crystal, symmetry, case, functional, remark, result
C2H6N4Se2, P21/c, +1.5% biaxial strain in the (001) plane, r²SCAN+D3(BJ), -, computed Eg 1.46 eV
Sc2MnFeIr2Al2, P-4m2, -, r²SCAN+rVV10, -, net spin moment 0.75 μB/atom
CuBr2 (copper(II) bromide), C2/m, -, DFT (LDA), -, computed Eg 0.00 eV
Ir3CuZn4, Cmcm, -, DFT-PBEsol, -, average DOS within approximately ±0.4 eV of the Fermi level 0.442 states/eV per atom
W2Pt2AlCu, P21/m, -2% (001) biaxial strain, DFT-PBEsol, -, average DOS within approximately ±0.4 eV of the Fermi level 0.484 states/eV per atom; total energy per atom referenced to zero strain 14.00 meV per atom; direction-averaged in-plane stress σip (positive for tension) -8.252 GPa
Cr2AgSe4, Fd-3m, parallel (FM) spin order, BEEF-vdW, -, net spin moment 0.75 μB/atom
VRu7, Fm-3m, lattice fixed to that of VNi7, PBEsol+DMFT, -, highest long-lived on-site d-electron moment in the paramagnetic (PM) phase 0.084 μ_B; largest equal-time local magnetic moment of any d shell 1.765 μ_B; mass enhancement factor 1.144
Ag3AuHg2O8, P-1, uniaxial strain ε = +1% along [100], hybrid DFT (HSE06), -, longest Hg bond length in the first coordination shell 2.591 Å; average transverse strain -0.338 %
HfZrV6Ge4, Amm2, -, PET-OMat-S (machine-learned potential), without LO-TO splitting, highest Γ-point phonon frequency 329 cm-1
MgAuSb, F-43m, -2% biaxial strain in the (001) plane, PET-OMAD-S (machine-learned potential), -, frequency of the lowest Γ-point optical mode (negative values denote imaginary frequencies) 123.6 cm-1
KRb5Ag2Br4, C2/m, -1.5% uniaxial strain along [100], DFT (r2SCAN), -, V/N 42.2 Å³/atom
Hg2PoTe, P4/mmm, uniaxial strain ε = +1% along [110], hybrid DFT (HSE06), -, average DOS within approximately ±0.2 eV of the Fermi level 0.467 states/eV per atom; average Fermi velocity 7.953 10⁵ m/s; total energy per atom referenced to zero strain 0.640 meV per atom; uniaxial stress (tension positive) 0.798 GPa
Nb3B2, P4/mbm, -, DFT-PBEsol, -, average DOS within approximately ±0.2 eV of the Fermi level 0.291 states/eV per atom
Mg6SnSiNF, F-43m, uniaxial strain ε = -0.8% along [111], DFT (r2SCAN), -, total energy per atom referenced to zero strain 0.386 meV per atom; uniaxial stress (tension positive) -0.952 GPa
Mg2VO3, P-3m1, -, rSCAN, "doubtful: a missing or small moment may come from starting with too little spin, or none", average DOS within approximately ±0.2 eV of the Fermi level 0.284 states/eV per atom
TaW5Mo, Fmm2, -, DFT (r2SCAN), -, V/N 16.1 Å³/atom